Calculated properties

zinc-blende InN, [111] axis strained uniaxially by -2%; GGA-PBE; lattice parameter a 5.022 Å; mass density 6.759 g cm⁻³; average nearest-neighbor distance 2.166 Å; shortest In–neighbor distance in the first coordination shell 2.166 Å; maximum distance from In to its first-shell neighbors 2.178 Å; ⟨ε⊥⟩ 0.494 % [measured: unstrained InN (cubic, F-43m): a = 4.98 Å (300 K), density 6.97 g/cm³ (X-ray)]
Hf5Ge3 (P63/mcm); r²SCAN; lattice parameter a 7.943 Å; lattice constant c 5.524 Å; mass density 12.22 g cm⁻³; average nearest-neighbor distance 2.728 Å; shortest Hf–neighbor distance in the first coordination shell 2.717 Å; maximum distance from Hf to its first-shell neighbors 3.480 Å [measured: a = 7.9 Å (hexagonal)]